With LAK on r²SCAN geometries, we obtain for an In atom (bonded to 5 O; 3.72 Å from the defect) at an O vacancy holding one H (charge +1; as H on metal; the missing O was bonded to 3 In and 1 Ga; nearest metals In at 2.0 Å, Ga at 2.0 Å, In at 2.7 Å, In at 3.3 Å and Ga at 3.6 Å) in amorphous oxide with a metal composition of In:Ga:Zn = 2:1:1 (remark: such values missed their lab check, which had only other elements; a learned potential made the glass) a C_Q(¹¹⁵In) of 170 MHz.

Calculations on an In atom (bonded to 5 O; 3.12 Å from the defect) at interstitial H (charge -1; as a hydroxyl; nearest metals Ga at 2.5 Å, In at 2.6 Å, Zn at 2.8 Å, In at 3.0 Å and In at 3.1 Å) in reduced-density amorphous InGaZnO₄ (ρ = 5.24 g cm⁻³) with HSE06 on r²SCAN geometries (remark: such values missed their lab check, which had only other elements; a learned potential made the glass; metals trap two of the electrons, and in HSE06 such forms are almost never as stable as charge +1) yield a C_Q(¹¹⁵In) of -118 MHz.

With HSE06 on r²SCAN geometries, we obtain for an In atom (bonded to 5 O at 2.05 to 2.20 Å) in amorphous oxide with a metal composition of In:Ga:Zn = 10:1:1 (quenched structure 1, no defects) (remark: such values missed their lab check, which had only other elements; a learned potential made the glass) a C_Q(¹¹⁵In) of -176 MHz.

With r2SCAN, we obtain for an In atom (bonded to 6 O; to 5 O without the defect; 3.36 Å from the defect) at an O vacancy holding two H (charge 0; as two H on metals; the missing O was bonded to 3 In and 1 Ga; nearest metals Ga at 1.9 Å, In at 2.3 Å, In at 2.3 Å, In at 2.4 Å and In at 3.5 Å) in amorphous oxide with a metal composition of In:Ga:Zn = 5:1:3 (remark: such values missed their lab check, which had only other elements; a learned potential made the glass; the sign means little, as η is near 1) a C_Q(¹¹⁵In) of 255 MHz and an asymmetry parameter η of the electric field gradient tensor of 0.94.

With r2SCAN, we obtain for an In atom (bonded to 6 O; to 5 O without the defect; 2.73 Å from the defect) at interstitial H (charge -1; as a hydroxyl; nearest metals Zn at 2.5 Å, In at 2.7 Å, Zn at 2.7 Å, In at 3.0 Å and Ga at 3.1 Å) in amorphous oxide with a metal composition of In:Ga:Zn = 2:2:1 (remark: such values missed their lab check, which had only other elements; a learned potential made the glass; metals trap two of the electrons, and in HSE06 such forms are almost never as stable as charge +1; the sign means little, as η is near 1) a C_Q(¹¹⁵In) of 171 MHz and an asymmetry parameter η of the electric field gradient tensor of 0.93.

With LAK on r²SCAN geometries, we obtain for an In atom (bonded to 4 O; to 5 O without the defect; 2.89 Å from the defect) at an O vacancy (charge 0; the missing O was bonded to 1 In, 1 Ga and 2 Zn; nearest metals Ga at 1.7 Å, Zn at 1.9 Å, Zn at 2.0 Å, In at 2.9 Å and Ga at 3.2 Å) in amorphous oxide with a metal composition of In:Ga:Zn = 4:2:3 (remark: such values missed their lab check, which had only other elements; a learned potential made the glass) a C_Q(¹¹⁵In) of 375 MHz.

Calculations on an In atom (bonded to 5 O at 2.07 to 2.20 Å) in amorphous oxide with a metal composition of In:Ga:Zn = 3:1:1 (quenched structure 1, no defects) with LAK on r²SCAN geometries (remark: such values missed their lab check, which had only other elements; a learned potential made the glass) yield a C_Q(¹¹⁵In) of 198 MHz.

Calculations on an In atom (bonded to 5 O; to 4 O without the defect; 2.43 Å from the defect) at interstitial H (charge -1; as a hydroxyl; nearest metals In at 2.4 Å, In at 2.6 Å, In at 2.6 Å, In at 2.9 Å and In at 3.0 Å) in amorphous In-Zn oxide (In:Zn = 5:1) with LAK on r²SCAN geometries (remark: such values missed their lab check, which had only other elements; a learned potential made the glass; it may ionize in a larger cell; metals trap two of the electrons, and in HSE06 such forms are almost never as stable as charge +1; includes a lasting rearrangement of the glass) yield a C_Q(¹¹⁵In) of -240 MHz.

With LAK on r²SCAN geometries, we obtain for an In atom (bonded to 6 O at 2.09 to 2.61 Å) in amorphous oxide with a metal composition of In:Ga:Zn = 2:1:2 (quenched structure 3, no defects) (remark: such values missed their lab check, which had only other elements; a learned potential made the glass) a C_Q(¹¹⁵In) of -244 MHz.

With HSE06 on r²SCAN geometries, we obtain for an In atom (bonded to 6 O; 3.74 Å from the defect) at an O vacancy holding two H (charge +2; as one H on metal and a hydroxyl; the missing O was bonded to 1 In and 2 Ga; nearest metals Ga at 1.7 Å, Ga at 2.2 Å, In at 2.4 Å, In at 3.2 Å and Ga at 3.4 Å) in amorphous In-Ga mixed oxide with a molar In-to-Ga ratio of 3:1 (remark: such values missed their lab check, which had only other elements; a learned potential made the glass; includes a lasting rearrangement of the glass) a C_Q(¹¹⁵In) of -241 MHz.

With HSE06 on r²SCAN geometries, we obtain for an In atom (bonded to 5 O; 3.70 Å from the defect) at interstitial H (charge +1; as a hydroxyl; nearest metals Ga at 2.4 Å, Ga at 2.5 Å, Ga at 2.8 Å, Ga at 2.8 Å and In at 3.2 Å) in amorphous oxide with a metal composition of In:Ga:Zn = 2:3:1 (remark: such values missed their lab check, which had only other elements; a learned potential made the glass) a C_Q(¹¹⁵In) of -110 MHz.

With r2SCAN, we obtain for an In atom (bonded to 6 O; 2.77 Å from the defect) at interstitial H (charge -1; as a hydroxyl; nearest metals Zn at 2.4 Å, Zn at 2.5 Å, Zn at 2.6 Å, In at 2.8 Å and Zn at 3.1 Å) in amorphous oxide with a metal composition of In:Ga:Zn = 1:1:2 (remark: such values missed their lab check, which had only other elements; a learned potential made the glass; it may ionize in a larger cell; metals trap two of the electrons, and in HSE06 such forms are almost never as stable as charge +1) a C_Q(¹¹⁵In) of 313 MHz and an asymmetry parameter η of the electric field gradient tensor of 0.50.

With r2SCAN, we obtain for an In atom (bonded to 5 O; 3.82 Å from the defect) at an O vacancy (charge 0; the missing O was bonded to 4 In; nearest metals In at 1.7 Å, In at 1.9 Å, In at 2.4 Å, In at 2.7 Å and In at 3.5 Å) in amorphous oxide with a metal composition of In:Ga:Zn = 4:1:1 (remark: such values missed their lab check, which had only other elements; a learned potential made the glass) a C_Q(¹¹⁵In) of -119 MHz and an asymmetry parameter η of the electric field gradient tensor of 0.88.

Calculations on an In atom (bonded to 6 O at 2.08 to 2.33 Å) (the lower in coupling of 2 such) in amorphous oxide with a metal composition of In:Ga:Zn = 5:1:6 (quenched structure 3, no defects) with r2SCAN (remark: such values missed their lab check, which had only other elements; a learned potential made the glass) yield a C_Q(¹¹⁵In) of -239 MHz and an asymmetry parameter η of the electric field gradient tensor of 0.60.

Calculations on an In atom (bonded to 5 O; to 6 O without the defect; 3.05 Å from the defect) at an O vacancy holding one H (charge -1; as H on metal; the missing O was bonded to 3 In and 1 Ga; nearest metals Ga at 1.7 Å, In at 1.8 Å, In at 2.5 Å, Ga at 3.6 Å and Ga at 3.7 Å) in amorphous In-Ga mixed oxide with a molar In-to-Ga ratio of 1:1 with HSE06 on r²SCAN geometries (remark: such values missed their lab check, which had only other elements; a learned potential made the glass; metals trap two of the electrons, and in HSE06 such forms are almost never as stable as charge +1) yield a C_Q(¹¹⁵In) of -186 MHz.

With r2SCAN, we obtain for an In atom (bonded to 6 O; 3.02 Å from the defect) at interstitial H (charge -1; as a hydroxyl; nearest metals Ga at 2.4 Å, In at 2.5 Å, Ga at 2.8 Å, Ga at 2.9 Å and In at 3.0 Å) in amorphous In-Ga-Zn oxide (In:Ga:Zn = 1:2:1) (remark: such values missed their lab check, which had only other elements; a learned potential made the glass; it may ionize in a larger cell; metals trap two of the electrons, and in HSE06 such forms are almost never as stable as charge +1; includes a lasting rearrangement of the glass) a C_Q(¹¹⁵In) of 226 MHz and an asymmetry parameter η of the electric field gradient tensor of 0.68.